First-principles data

- Ce$_{6}$Mg$_{23}$P (cerium magnesium phosphide) (Fm$\bar{3}$m, no. 225): r²SCAN partial DOS of Ce 5d states at E$_{F}$ per eV and Ce atom 1.19, partial DOS of Ce 4f states at E$_{F}$ per eV and Ce atom 0.39, partial DOS of P 3p states at E$_{F}$ per eV and P atom 0.054
- RaPtO$_{3}$ (radium platinum oxide) (P6$_{3}$mc, no. 186): r²SCAN main component V$_{zz}$ of the EFG tensor at Ra 23.0 ×10²¹ V/m², η$_{Q}$(Ra) 0.00, main component V$_{zz}$ of the EFG tensor at O -13.4 ×10²¹ V/m², η$_{Q}$(O) 0.28, O NQCC (absolute value) 8.31 MHz, highest O NQR frequency 2.45 MHz
- RbLiFe$_{2}$I$_{8}$ (rubidium lithium iron iodide) (P$\bar{3}$, no. 147): r²SCAN+U+rVV10 ΔE$_{hull}$ 55 meV/atom, crystal density 4.41 g/cm³, energy of formation including the spin-orbit interaction -0.679 eV/atom
- Sc-Co-Al-Sn compound Sc$_{3}$CoAl$_{3}$Sn$_{2}$ (P$\bar{6}$2m, no. 189): r²SCAN bandgap calculated with spin–orbit coupling (SOC) 0.00 eV
- La-Rh-Pt-Sn compound La$_{3}$RhPt$_{2}$Sn$_{3}$ (P$\bar{6}$2m, no. 189): r²SCAN C11 155 GPa, C12 58.8 GPa, C13 79.9 GPa, C33 169 GPa, C44 52.1 GPa
- NaPrS2 (R-3m): r²SCAN average Bader charge of Na 0.87 e, average Bader charge of Pr 1.96 e, average Bader charge of S -1.42 e
- RuBaOF$_{4}$ (Pbcm, no. 57): r²SCAN shifted to the HSE06 gap zero-frequency electronic refractive index 2.24, high-frequency dielectric constant ε$_{∞}$ 5.02, optical birefringence (λ → ∞) 1.025, Δn at 589 nm 4.895, E$_{onset}$ (direct absorption, α = 1/μm) 2.02 eV, calculated absorption onset energy minus bandgap 0.00 eV
- Sr$_{6}$IrN (strontium iridium nitride) (C2/m, no. 12): r²SCAN+rVV10 C46 -2.7 GPa
- Ca2Cu6Sb5 (I4/mmm): r²SCAN volume 21.0 Å³ per atom
- AlSbO$_{3}$ (P2$_{1}$2$_{1}$2$_{1}$, no. 19): r²SCAN+rVV10 O 2p PDOS per atom integrated over occupied states 5.1, barycentre of the filled part of the O 2p band referenced to the valence band edge E$_{v}$ -2.56 eV
- Sr-Pt-Zn compound Sr$_{2}$PtZn$_{2}$ (C2/m, no. 12): r²SCAN Pt 5d PDOS per atom integrated over occupied states 9.5, centroid of the occupied Pt 5d PDOS (E$_{F}$ = 0) -3.00 eV, Zn 3d PDOS per atom integrated over occupied states 10, centroid of the occupied Zn 3d PDOS (E$_{F}$ = 0) -7.44 eV
- SrTi4(AsO4)6 (R-3): r²SCAN electron mass m* in the basal (ab) plane 7.2 m0, m$_{e}$* along c 28 m0
- Mo$_{4}$Co$_{5}$Na$_{2}$O$_{16}$Cl$_{4}$ (P$\bar{1}$, no. 2): r²SCAN+U volume 15.4 Å³ per atom
- HfCoSi3 (Cmmm): r²SCAN imaginary part of the interband dielectric function at 3 eV 16, imaginary part of the interband dielectric function at 5 eV 15
- α-BeCl$_{2}$: r²SCAN+rVV10 electron effective mass m* 0.62 m0
- Ti$_{2}$Pd$_{9}$Sb (titanium palladium antimonide) (P4/mmm, no. 123): r²SCAN ρλ along the worst axis 49.3 ×10⁻¹⁶ Ω m²